- gaseous Mo(O)H, name: hydridooxomolybdenum: B2GP-PLYP-D3(BJ)//ωB97X-D3(BJ) (remark: not checked against measurements; a ground state's spin is unsure) adiabatic electron affinity 1.08 eV, anion vertical detachment energy 1.17 eV
- gaseous Mo(O)Et, name: ethyloxomolybdenum: B2GP-PLYP-D3(BJ)//ωB97X-D3(BJ) (remark: not checked against measurements; a ground state's spin is unsure; spin-contaminated) adiabatic electron affinity 0.93 eV, anion vertical detachment energy 0.94 eV
- gaseous SiF3(OEt), name: ethoxytrifluorosilane: ωB97M-V//ωB97X-D3(BJ) (remark: not checked against measurements; the ion is at best metastable; a dipole-bound anion wouldn't show in this basis) adiabatic electron affinity -0.77 eV
- gaseous Mg(vinyl), name: vinylmagnesium: ωB97M-V//ωB97X-D3(BJ) (remark: not checked against measurements) adiabatic electron affinity 1.01 eV
- gaseous C6F14, name: perfluorohexane: ωB97M-V//ωB97X-D3(BJ) (remark: not checked against measurements) adiabatic electron affinity (the anion is much stretched) 0.11 eV, anion vertical detachment energy (the anion is much stretched) 3.19 eV
- gaseous Hf(NMe2)4, name: tetrakis(dimethylamido)hafnium (TDMAH): B2GP-PLYP-D3(BJ)//ωB97X-D3(BJ) (remark: not checked against measurements; the ion is at best metastable) adiabatic electron affinity -0.73 eV, anion vertical detachment energy 0.36 eV
- gaseous TaF4(OMe2), name: (dimethyl ether)tetrafluorotantalum: ωB97M-V//ωB97X-D3(BJ) (remark: not checked against measurements) adiabatic electron affinity (the anion is in loosely held pieces) 1.36 eV
- gaseous SiEtCl3, name: trichloro(ethyl)silane: CCSD(T)//ωB97X-D3(BJ) adiabatic electron affinity 0.21 eV
- gaseous SiCl3(NHMe2), name: trichloro(dimethylamine)silicon: ωB97M-V//ωB97X-D3(BJ) (remark: not checked against measurements) adiabatic electron affinity (the anion is in loosely held pieces) 2.75 eV
- gaseous SiFCl2, name: dichlorofluorosilyl radical: r2SCAN-D4//ωB97X-D3(BJ) (remark: this method's mean absolute error is over its lab check's limit) adiabatic electron affinity 2.57 eV
- gaseous Si(iPr)Cl3, name: trichloro(isopropyl)silane: CCSD(T)//ωB97X-D3(BJ) adiabatic electron affinity 0.22 eV
- gaseous ZnMe(SiH3), name: methyl(silyl)zinc: ωB97M-V//ωB97X-D3(BJ) (remark: not checked against measurements; the ion is at best metastable) adiabatic electron affinity -0.09 eV, anion vertical detachment energy 0.54 eV
- gaseous CH2NO2: ωB97M-V//ωB97X-D3(BJ) (remark: not checked against measurements) adiabatic electron affinity 2.48 eV
- gaseous HfBr(NMe2)3, name: bromotris(dimethylamido)hafnium: B2GP-PLYP-D3(BJ)//ωB97X-D3(BJ) (remark: not checked against measurements; the ion is at best metastable; a dipole-bound anion wouldn't show in this basis) adiabatic electron affinity -0.44 eV
- gaseous BHMeCl, name: chloro(methyl)borane: PBE0-D3(BJ)//ωB97X-D3(BJ) (remark: not checked against measurements; the ion is at best metastable) adiabatic electron affinity -0.15 eV, anion vertical detachment energy 0.57 eV
- gaseous Ti(OMe)3, name: trimethoxotitanium: PBE0-D3(BJ)//ωB97X-D3(BJ) (remark: not checked against measurements; more diffuse functions might bind the anion more) adiabatic electron affinity -0.09 eV, anion vertical detachment energy 0.00 eV